Formula  Case  Method  Remark  Result
AlFI(ads) → AlI(ads) + F(ads) on IrAl(110) with mixed Al/Ir termination  -  rev-vdW-DF2  this method missed its lab check  barrier height from the adsorbed reactant to the transition state 1.07 eV
surface step CH₃CH₂C(ads) → CH₃CHC(ads) + H(ads) on CsCl-structured RuSi(110) with mixed Ru/Si termination  -  rev-vdW-DF2  this method missed its lab check  barrier height from the adsorbed reactant to the transition state 0.37 eV
CH₃CH₂CH* → CH₃CH₂C* + H* on the N-terminated ε-TaN(101̄1) surface  -  optB88-vdW//rev-vdW-DF2  the same calculation in rev-vdW-DF2 missed its lab check  barrier height from the adsorbed reactant to the transition state 0.36 eV
dissociation of adsorbed CH₃CH₂CH₂CH₂ into CH₃CH₂CH₂CH* and H* on Si-terminated CoSi₂(111)  -  optB88-vdW//rev-vdW-DF2  the same calculation in rev-vdW-DF2 missed its lab check  barrier height from the adsorbed reactant to the transition state 0.69 eV
the reaction SiClF3* → SiClF2* + F* on Si/Ti-terminated C54-TiSi2(131) (axes a < b < c)  -  r2SCAN+rVV10//rev-vdW-DF2  the same calculation in rev-vdW-DF2 missed its lab check; DFT didn't follow the whole path  barrier height from the adsorbed reactant to the transition state 0.26 eV; transition-state energy referenced to the vapor-phase reactant -0.46 eV
CCN(ads) → C2(ads) + N(ads) on RhAl(110) with mixed Al/Rh termination  -  optB88-vdW//rev-vdW-DF2  the same calculation in rev-vdW-DF2 missed its lab check  barrier height from the adsorbed reactant to the transition state 1.99 eV
CNH* → NH* + C* on Al/Sc-terminated Al₃Sc(111)  -  optB88-vdW//rev-vdW-DF2  the same calculation in rev-vdW-DF2 missed its lab check  barrier height from the adsorbed reactant to the transition state 0.28 eV
reaction Ru(chd)(CO)3* → Ru(chd)(CO)2* + CO* on Ru(0001) precovered with 3.8 NH per nm²  1.59 nm² cell, chd: 1,3-cyclohexadiene  optB88-vdW//rev-vdW-DF2  the same calculation in rev-vdW-DF2 missed its lab check on clean surfaces' barriers  barrier height from the adsorbed reactant to the transition state 0.05 eV; transition-state energy referenced to the vapor-phase reactant -2.95 eV; change in transition-state energy from the clean surface, with both energies relative to the gas 0.39 eV
SiF₃* → SiF₂* + F* on Ir(111)  -  optB88-vdW//rev-vdW-DF2  the same calculation in rev-vdW-DF2 missed its lab check  barrier height from the adsorbed reactant to the transition state 1.61 eV
CH₃NH* → CH₃* + NH* reaction on silicon-terminated MnP-type RhSi(011) (axes b < a < c)  -  RPBE//rev-vdW-DF2  -  barrier height from the adsorbed reactant to the transition state 2.97 eV
dissociation step *CHC(O)O → *CO₂ + *CH on the (211) facet of Rh  -  RPBE//rev-vdW-DF2  -  barrier height from the adsorbed reactant to the transition state 0.79 eV
the reaction MoHCp(CO)3* → MoCp(CO)3* + H* on Mo(110)  -  rev-vdW-DF2  this method missed its lab check; it probably has a faster way to split  barrier height from the adsorbed reactant to the transition state 0.01 eV; transition-state energy referenced to the vapor-phase reactant -5.47 eV